{"formula": "MgGeP2", "sg": "No. 122", "xc": "PET-OMat-S (machine-learned potential)", "shear modulus (Hill average) [GPa]": 33.29, "Young's modulus (Hill average) [GPa]": 84.94, "elastic constant C11 [GPa]": 100.4, "elastic constant C12 [GPa]": 46.32, "elastic constant C13 [GPa]": 49.23, "elastic constant C33 [GPa]": 80.30}
{"formula": "Au-Cu-Sn compound Au2CuSn3", "sg": "No. 164", "xc": "SevenNet-0 (machine-learned potential)", "shear modulus (Hill average) [GPa]": 11.98, "Young's modulus (Hill average) [GPa]": 34.06, "elastic constant C11 [GPa]": 84.92, "elastic constant C12 [GPa]": 69.57, "elastic constant C13 [GPa]": 61.71, "elastic constant C33 [GPa]": 97.10}